Crystal; Space group; Case; Method; Remark; Result
ordered Al₀.₂₅In₀.₂₅Ga₀.₅As; P4̄m2, no. 115; SL with (m, n) = (1, 1); PBEsol; -; hole mass (harmonic mean over directions) 0.074 m_e
Sr4As2O; I4/mmm; -; PBEsol; -; hole mass (harmonic mean over directions) 0.343 m_e
SrMgZnN₂; P2/m, no. 10; SL with (m, n) = (1, 1); GLLB-SC; -; hole mass (harmonic mean over directions) 0.472 m_e
ordered Mg₀.₂₅Cd₀.₅Zn₀.₂₅Te; Cm, no. 8; -; PBE; -; hole mass (harmonic mean over directions) 0.217 m_e
Cd₃SSe₂; Imm2, no. 44; -; PBEsol; -; hole mass (harmonic mean over directions) 0.170 m_e
Pb3CdTe2Se2; P21/m; 2 + 2 superlattice; PBEsol; -; hole mass (harmonic mean over directions) 0.163 m_e
ordered MgTe₀.₅Se₀.₅; P4/mmm, no. 123; SL with (m, n) = (1, 1); PBEsol; -; hole mass (harmonic mean over directions) 0.301 m_e
ordered Zr₀.₅Ti₀.₅Cl₄; P1̄, no. 2; SL with (m, n) = (2, 2); vdW-DF-cx; doubtful; hole mass (harmonic mean over directions) 1.721 m_e
ordered Rb₀.₂₅Na₀.₂₅Li₀.₅Se; P6̄m2, no. 187; SL with (m, n) = (3, 3); PBEsol; doubtful; hole mass (harmonic mean over directions) 1.018 m_e
ScInAlN₃; P3m1, no. 156; -; PBEsol; -; hole mass (harmonic mean over directions) 0.697 m_e
InAl3As4; Amm2; -; PBEsol; -; hole mass (harmonic mean over directions) 0.178 m_e
YNbO₄; P2/c, no. 13; -; RPBE; -; hole mass (harmonic mean over directions) 1.775 m_e
LiAgTa₂O₆; R32, no. 155; SL with (m, n) = (1, 1); PBEsol; -; hole mass (harmonic mean over directions) 1.873 m_e
ordered MoSTe₀.₅Se₀.₅; R3m, no. 160; SL with (m, n) = (1, 1); LDA; -; "hole mass (harmonic mean over directions) 0.880 m_e; shear modulus (Hill average) 40.20 GPa; Young's modulus (Hill average) 99.06 GPa; elastic constant C11 207.7 GPa; elastic constant C12 52.87 GPa; elastic constant C13 20.84 GPa"
Sn2SSe; Pmn21; -; LDA; -; hole mass (harmonic mean over directions) 0.233 m_e
RbO; Immm, no. 71; -; PBE; -; hole mass (harmonic mean over directions) 2.617 m_e
low-cristobalite AlPO₄; -; -; r2SCAN; -; hole mass (harmonic mean over directions) 2.323 m_e
ordered Ga₀.₅Al₀.₅Sb₀.₅As₀.₅; Cm, no. 8; SL with (m, n) = (4, 4); PBE; -; hole mass (harmonic mean over directions) 0.132 m_e
cubic CsSnCl3; Pm-3m; -; PBEsol; -; hole mass (harmonic mean over directions) 0.060 m_e
BaPbHf₂O₆; P4/mmm, no. 123; -; vdW-DF-cx; doubtful; hole mass (harmonic mean over directions) 1.601 m_e
GeSi₂C₃; P6₃mc, no. 186; -; SCAN; -; hole mass (harmonic mean over directions) 0.549 m_e
In3AlAs2P2; Cm; 4 + 4 superlattice; PBEsol; -; hole mass (harmonic mean over directions) 0.112 m_e
ordered K₂AgAs₀.₅P₀.₅; C2/m, no. 12; SL with (m, n) = (2, 2); r2SCAN; -; hole mass (harmonic mean over directions) 1.854 m_e
KTlPb₂I₆; Amm2, no. 38; SL with (m, n) = (1, 1); LDA; -; "hole mass (harmonic mean over directions) 0.504 m_e; highest zone-centre vibration of the computed cell 117.2 cm⁻¹"